Simulation summary

Crystal  Case  Method  Remark  Log10 of the desorption rate constant in s⁻¹ (200 °C)  Log10 of the desorption rate constant in s⁻¹ (300 °C)  Log10 of the desorption rate constant in s⁻¹ (400 °C)
NiCp2 adsorbed on Ni/Si-terminated NiSi(010) (axes b < a < c)  -  detailed balance with unit sticking on rev-vdW-DF2  this method missed its lab check on binding energies  -3.0  0.8  3.4
BHCl2 adsorbed on Mo(111)  -  detailed balance with unit sticking on RPBE//rev-vdW-DF2  the same calculation in rev-vdW-DF2 missed its lab check on binding energies  -0.2  2.7  4.7
Ru(dmpd)2 adsorbed on Ru(10-15)  dmpd: 2,4-dimethylpentadienyl  detailed balance with unit sticking on optB88-vdW//rev-vdW-DF2  the same calculation in rev-vdW-DF2 missed its lab check on binding energies; some starts fell apart, so it may be short-lived  -30.7  -22.2  -16.3
IrF4 adsorbed on the Ir (111) facet  -  detailed balance with unit sticking on optB88-vdW//rev-vdW-DF2  the same calculation in rev-vdW-DF2 missed its lab check on binding energies  -11.5  -6.6  -3.2
Al(CH3CH(CH2)CH3)Cl2* on Al-terminated Al3Ti(110)  -  detailed balance with unit sticking on optB88-vdW//rev-vdW-DF2  the same calculation in rev-vdW-DF2 missed its lab check on binding energies  -2.1  1.4  3.8
Co(CO)3(NO) adsorbed on Al/Co-terminated CoAl(110)  -  detailed balance with unit sticking on r2SCAN+rVV10//rev-vdW-DF2  the same calculation in rev-vdW-DF2 missed its lab check on binding energies; some starts fell apart, so it may be short-lived; the slab's lower magnetic state isn't used  -15.4  -9.5  -5.4
MoO2Cl adsorbed on Si-terminated tetragonal MoSi2(112)  -  detailed balance with unit sticking on r2SCAN+rVV10//rev-vdW-DF2  the same calculation in rev-vdW-DF2 missed its lab check on binding energies; the surface itself rearranges  -35.6  -26.1  -19.5
SiF3I on the Si-terminated (021) facet of TiSi2 in the C49 structure (axis convention a < c < b)  -  detailed balance with unit sticking on r2SCAN+rVV10//rev-vdW-DF2  the same calculation in rev-vdW-DF2 missed its lab check on binding energies  13.2  13.7  13.9
RuO2 on CsCl-type RuSi(110) terminated by both Ru and Si  -  detailed balance with unit sticking on r2SCAN+rVV10//rev-vdW-DF2  the same calculation in rev-vdW-DF2 missed its lab check on binding energies; the surface itself rearranges  -36.8  -27.2  -20.5
cod adsorbed on Rh(211)  cod: 1,5-cyclooctadiene  detailed balance with unit sticking on optB88-vdW//rev-vdW-DF2  the same calculation in rev-vdW-DF2 missed its lab check on binding energies  -10.1  -5.2  -1.8
TiCl4 bound to the Si-terminated (210) face of TiSi (unit cell with b < c < a)  -  detailed balance with unit sticking on r2SCAN+rVV10//rev-vdW-DF2  the same calculation in rev-vdW-DF2 missed its lab check on binding energies  -8.0  -3.6  -0.6
Co(Me-amd)2 adsorbed on Co/Si-terminated CoSi(100)  Me-amd: N,N'-dimethylacetamidinate  detailed balance with unit sticking on r2SCAN+rVV10//rev-vdW-DF2  the same calculation in rev-vdW-DF2 missed its lab check on binding energies; the energy of spin polarization is rev-vdW-DF2's; may be bound too weakly, as this method favours another spin; the slab's lower magnetic state isn't used  -28.3  -19.2  -12.9
Ti(N(CH3)2)2Cl2 adsorbed on Al-terminated γ-TiAl(110)  -  detailed balance with unit sticking on rev-vdW-DF2  this method missed its lab check on binding energies  -2.0  2.1  5.0
CH2CHI adsorbed on the Cu (111) facet  -  detailed balance with unit sticking on optB88-vdW//rev-vdW-DF2  the same calculation in rev-vdW-DF2 missed its lab check on binding energies  9.8  10.8  11.5
Ni(tmeda)Cl2 adsorbed on Ni-terminated δ-Ni2Si(100) (axes b < a < c)  tmeda: tetramethylethylenediamine  detailed balance with unit sticking on rev-vdW-DF2  this method missed its lab check on binding energies  -9.0  -4.4  -1.2
BH3 adsorbed on the Ni (111) facet  -  detailed balance with unit sticking on r2SCAN+rVV10//rev-vdW-DF2  the same calculation in rev-vdW-DF2 missed its lab check on binding energies  -10.3  -5.6  -2.3
Al(CH3CH(CH2)CH3)2(Me-amd) adsorbed on Al/Sc-terminated Al3Sc(111)  Me-amd: N,N'-dimethylacetamidinate  detailed balance with unit sticking on rev-vdW-DF2  this method missed its lab check on binding energies  4.9  7.7  9.6
MoOI2 adsorbed on Si-terminated Mo3Si(110)  -  detailed balance with unit sticking on RPBE//rev-vdW-DF2  the same calculation in rev-vdW-DF2 missed its lab check on binding energies  -9.8  -4.8  -1.3
Al(N(CH3)2)2(2,4-pentanedionate) adsorbed on a (110)-oriented NiAl substrate with a mixed Al/Ni terminating layer  acac: acetylacetonate  detailed balance with unit sticking on rev-vdW-DF2  this method missed its lab check on binding energies  -0.6  3.0  5.5
CH(CH2CH3)CH2CH2CH2CH2 ring adsorbed on Co/Si-terminated CoSi2(110)  -  detailed balance with unit sticking on optB88-vdW//rev-vdW-DF2  the same calculation in rev-vdW-DF2 missed its lab check on binding energies  8.9  10.3  11.3
adsorbed Al(N(CH3)2)2[MeC(NMe)2] on the aluminum/iridium-terminated (110) surface of IrAl  Me-amd: N,N'-dimethylacetamidinate  detailed balance with unit sticking on r2SCAN+rVV10//rev-vdW-DF2  the same calculation in rev-vdW-DF2 missed its lab check on binding energies  -8.7  -3.0  0.9
C2H2 surface species on a NiSi2(111) slab with silicon termination  -  detailed balance with unit sticking on RPBE//rev-vdW-DF2  the same calculation in rev-vdW-DF2 missed its lab check on binding energies  4.4  6.7  8.2
SiBrCl3 surface species on a TaSi2(10-12) slab with silicon termination  -  detailed balance with unit sticking on rev-vdW-DF2  this method missed its lab check on binding energies  12.4  13.1  13.5
AlF2I adsorbed on Al/Rh-terminated RhAl(110)  -  detailed balance with unit sticking on optB88-vdW//rev-vdW-DF2  the same calculation in rev-vdW-DF2 missed its lab check on binding energies; a pose with a barely broken bond is lower; some starts fell apart, so it may be short-lived  -4.2  -0.4  2.2
chd adsorbed on Al-terminated RuAl(100)  chd: 1,3-cyclohexadiene  detailed balance with unit sticking on r2SCAN+rVV10//rev-vdW-DF2  the same calculation in rev-vdW-DF2 missed its lab check on binding energies  0.6  3.7  5.8
AlFI2 surface species on an Al3Ta(110) slab with aluminum termination  -  detailed balance with unit sticking on r2SCAN+rVV10//rev-vdW-DF2  the same calculation in rev-vdW-DF2 missed its lab check on binding energies  -11.8  -6.7  -3.2
SiFI3 on the mixed silicon/titanium-terminated Ti5Si3 (0001) surface  -  detailed balance with unit sticking on r2SCAN+rVV10//rev-vdW-DF2  the same calculation in rev-vdW-DF2 missed its lab check on binding energies; run without spin, with rev-vdW-DF2's change with spin added; some starts fell apart, so it may be short-lived  -2.1  1.0  3.1
CH3I adsorbate on IrSi(011) with Si termination, indexed with axes b < a < c  -  detailed balance with unit sticking on optB88-vdW//rev-vdW-DF2  the same calculation in rev-vdW-DF2 missed its lab check on binding energies  8.7  9.8  10.5
WI3* on Si-terminated t-WSi2(112)  -  detailed balance with unit sticking on rev-vdW-DF2  this method missed its lab check on binding energies  -45.2  -34.1  -26.3